HSE06 hybrid DFT gives rhombohedral KInBa2Br6 [R3, rhombohedral] a density of 3.468 g/cm³, a mean distance to the nearest neighbour of 3.232 Å, a lattice constant a of 8.340 Å, a lattice constant c of 21.65 Å and a mean distance from the In site to its 6 nearest neighbours of 3.358 Å.
HSE06 hybrid DFT predicts that orthorhombic NaAcPb2S4 [F222, orthorhombic] has a density of 6.170 g/cm³ and a mean distance to the nearest neighbour of 2.963 Å.